Within PBEsol on HSE06 geometries, C on N's site next to interstitial H in β-Si3N4 (P63/m) (charge -1, spin 1/2, on the N site with 3 Si at a mean 1.74 Å, about Cs symmetry, nucleus: Si with 4 N at 1.71 to 1.73 Å, 3.11 Å from the atom with the most spin, mean of 2 alike) (remark: this charge is never the stable one) is found to have a local spin population from Voronoi analysis of 0.026 electrons.